First-principles data

According to r2SCAN, Rh4GeAs3 (Pm) has a shear modulus of 74 GPa and a Young's modulus of 194 GPa.
According to HSE06+D3, Cd₃BeTe₄ (P4̄3m, no. 215) has a computed least direct gap of 2.26 eV, a computed band gap with spin-orbit coupling of 1.96 eV, a density of 5.93 g/cm³ and an energy above competing phases of 33 meV/atom.
According to DD-RSH-CAM with spin-orbit coupling, Na₂PdO₂ (Immm, no. 71) has a computed band gap of 4.84 eV.
According to r2SCANh, BaTa₂O₆ (P3̄1m, no. 162) has a computed least direct gap of 5.89 eV, a density of 7.04 g/cm³ and an energy above competing phases of 16 meV/atom. In the lab, BaTa2O6 (hexagonal, P6/mmm) shows a density of 7.65 g/cm³ (experimental density). In the lab, BaTa2O6 (tetragonal, P4/mbm) shows a band gap of 3.8 eV.
According to r2SCAN, ScMo (Pmma, no. 51) has a volume of 18.6 Å³ per atom.
According to HSE06, PbSb₂Te₄ (R3̄m, no. 166) has a formation energy of -0.21 eV per atom.
At the r2SCAN level, EuZn₂Sb₂ (101̄2) (P3̄m1, no. 164) (remark: on (10−12), N next to Zn, H to Sb and Zn) shows a barrier to splitting gaseous NH3 in r2SCAN of 0.61 eV, a barrier to splitting adsorbed NH3 in r2SCAN of 1.53 eV and a transition-state energy for splitting NH3 in r2SCAN of 0.607 eV.
At the r2SCAN level, Sc₄As₂O (I4/mmm, no. 139) shows a formation energy of -1.73 eV per atom.
According to HSE06, HfO₂ (Pca2₁, no. 29) has a computed least direct gap of 6.34 eV. Experimentally, HfO2 (phase not stated) has a smallest direct gap of 5.9 eV.
According to r2SCAN, Mn₁₂Ge₅ (C2/m, no. 12) has a formation energy of -0.12 eV per atom.
According to r2SCAN, MgZr₃Tc₂ (Fd3̄m, no. 227) has a density of 7.21 g/cm³, an energy above competing phases of 216 meV/atom, a cohesive energy of 5.30 eV/atom and a states at Fermi level of 0.66 per eV per atom.
According to r2SCAN, Ti₂Ga₅ (171) (Cmcm, no. 63) has a surface energy of 1.33 J/m².
At the r2SCAN+rVV10 level, VTe (P4/nmm, no. 129) shows a largest atomic moment of 1.74 μB, a magnetisation of 0.00 T and a lead of parallel spins over the best other order of -114 meV per magnetic atom.
According to r2SCAN, Y₁₅Pt₁₆AuP₁₆ (Fmm2, no. 42) (spin-unpolarized) has a volume of 18.9 Å³ per atom.
According to r2SCAN, SrPd₂Zn₃ (Cmcm, no. 63) has a volume of 19.0 Å³ per atom.
According to r2SCAN, Cu2GaAlSe2S2 (C2) has an electronic permittivity by r2SCAN of 7.32.
According to DD-r2SCANH with spin-orbit coupling, As₄Se₃S₃ (Pmc2₁, no. 26) has an excess of the least direct gap over the band gap by DD-r2SCANH of 0.09 eV.
At the r2SCAN+rVV10 level, In₁₅RhGe₁₆Te₄₈ (P312, no. 149) shows a magnetic moment of 0.00 μB per atom.
At the r2SCAN level, NiCuZn₂ (102) (P4/mmm, no. 123) (spin-unpolarized) shows a work function of 4.81 eV.
According to r2SCAN, ThAuAl2 (Cmcm) has a density of 9.36 g/cm³, an energy above competing phases of -27 meV/atom, a cohesive energy of 4.84 eV/atom and a states at Fermi level of 0.45 per eV per atom.
At the r2SCAN+rVV10 level, BiSnO₂Br (I4mm, no. 107) (remark: with spin-orbit coupling) shows an energy above competing phases of 93 meV/atom.
According to r2SCAN+U+rVV10, Li₄Fe₃GaO₈ (P4̄m2, no. 115) has a mean surface energy of the equilibrium shape of 1.13 J/m², a flatness of the equilibrium shape of 1, an elongation of the equilibrium shape of 1.06, a sphericity of the equilibrium shape of 0.88 and a formation energy of a 5 nm particle of -1.938 eV per atom.
At the r2SCAN+rVV10 level, PrMnO₄ (I4₁/amd, no. 141) (remark: 4f moments left out) shows a magnetic moment of 0.00 μB per atom.
At the r2SCAN level, HfTi₃N₄ (100) (Pm3̄m, no. 221) shows an adsorption energy of H by r2SCAN of -0.32 eV, an adsorption energy of OH by r2SCAN of -1.849 eV and an adsorption energy of H less that of OH by r2SCAN of 1.53 eV.